{"formula": "gas-phase EI fragmentation pathway CoClBr2 + e⁻ → CoBr2 + Cl⁺ + 2e⁻", "xc": "B2GP-PLYP-D3(BJ)//ωB97X-D3(BJ)", "remark": "not checked against measurements", "Eth (thermochemical, 0 K) [eV]": 14.67}
{"formula": "a-In–Ga–Zn–O with cation ratio In:Ga:Zn = 2:2:1", "case": "In atom (bonded to 5 O; 2.75 Å from the defect) at interstitial H (charge +1; as a hydroxyl; nearest metals Ga at 2.3 Å, Ga at 2.4 Å, Ga at 2.6 Å, Zn at 2.7 Å and In at 2.7 Å)", "xc": "r²SCAN", "remark": "not checked against measurements; a learned potential made the glass; without the cell's charged background, about 0.2 eV higher per unit of positive charge; with the core hole its sign may differ", "In 1s binding energy shift in the initial-state approximation, relative to the In mean in the pristine film [eV]": 0.02, "initial-state In 1s core-level binding energy shift relative to the same atom in the defect-free structure [eV]": 0.10}